{"compound": "Cu1 Ga3 Ni2", "space_group": "P-3m1, trigonal", "system": "with the lattice vectors of Ni2CuAl3", "method": "GGA-PBEsol", "lowest optical phonon at the zone centre (negative if imaginary) [cm⁻¹]": 91.50}
{"compound": "Cl6 Ge1 K2 Zn1", "space_group": "R3, rhombohedral", "method": "r²SCAN+SOC", "energy of formation [eV/atom]": -1.57}
{"compound": "B2 SrO", "method": "AFQMC", "bulk modulus [GPa]": 101, "experiment": "SrO (Fm-3m): bulk modulus 87.3 GPa (298 K, adiabatic)"}
{"compound": "Ga5Al2As4Sb3", "space_group": "R3m", "method": "r²SCAN+D4", "volume [Å³/atom]": 25.1}
{"compound": "O9 Pb3 Sr1 Ta2", "space_group": "P63/m, hexagonal", "method": "HSE", "computed band gap [eV]": 3.66}
{"compound": "B2 VRu", "space_group": "Pm-3m", "method": "OFR2", "density of states within about 0.2 eV of the Fermi level [states/eV per atom]": 1.595, "mean Fermi velocity [10⁵ m/s]": 3.026}
{"compound": "Ba1 Bi2 Mg2", "space_group": "I4/mmm, tetragonal", "method": "GGA-PBEsol", "elastic constant C44 [GPa]": 10.47, "Poisson's ratio (Hill average)": 0.305, "longitudinal speed of sound in a polycrystal [km/s]": 2.926, "transverse speed of sound in a polycrystal [km/s]": 1.549, "elastic Debye temperature [K]": 163.3}
{"compound": "Ge1 Pb1 Y1", "space_group": "Pm, monoclinic", "method": "vdW-DF3-opt1", "computed band gap [eV]": 0.00}
{"compound": "Ge1 Ti1 Y1", "space_group": "P4/nmm, tetragonal", "method": "r²SCAN", "remark": "without LO-TO splitting", "top optical phonon [cm-1]": 275}
{"compound": "Ba2 Rh1", "space_group": "P-3m1, trigonal", "system": "with the lattice vectors of Ba2Au", "method": "PET-OMAD-S (machine-learned potential)", "remark": "without LO-TO splitting", "top optical phonon [cm-1]": 87}
{"compound": "CuAu-ordered AlGaN2", "method": "DD-RSH-CAM", "computed band gap [eV]": 4.73}
{"compound": "Cs1 N3", "space_group": "P4/mmm, tetragonal", "method": "r²SCAN", "mean electron mass [m_e]": 0.71}